r2SCAN gives Li3Nb4VO12 (P1) (remark: the magnetic order is undecided) a net magnetic moment of 0.10 μB per atom.